Ti2VS4Te2 (P3m1) was studied in rev-vdW-DF2, where its heat of formation equals -0.95 eV atom⁻¹.
Within optB86b-vdW, Mo6C5 (C2/m) (remark: doubtful: it includes the strain energy of another functional's geometry) is found to have a heat of formation of -0.03 eV atom⁻¹.
Ca2Ru2Zn (Immm) was studied in PBEsol, where its heat of formation equals -0.02 eV atom⁻¹.
SnSc2Se4 (R-3m) was studied in rev-vdW-DF2, where its heat of formation equals -1.30 eV atom⁻¹.